Q: What does RPBE//r2SCAN+rVV10 give for the reaction W(NtBu)2(NMe2)2 → W(NtBu)2(NMe2)* + NMe2* (dissociative adsorption) on TiN(100) clean surface (cell cross-section 1.16 nm² parallel to the surface) (remark: not checked against measurements)?
A: The adsorption energy before reaction (negative if bound) is 1.02 eV, the reaction energy (from the separated reactants to the product) is 1.59 eV and the reaction energy (from the separated reactants to the product, at the best site found) is 0.66 eV.

Q: What does DD-r2SCAN give for the (C_{O} + C_{O}) complex in ordered Hf0.5Zr0.5O2 in Pc (ordered phase of the alloy, minimum-energy defect configuration at each q) (remark: its two charges lie on unlike sites or axes; not checked against measurements)?
A: The transition level above valence band (+2/0) is 3.80 eV, the pressure coefficient of the transition level's height above the valence band (+2/0) is 0 meV/GPa and the pressure coefficient of the transition level's depth below the conduction band (+2/0) is 14 meV/GPa.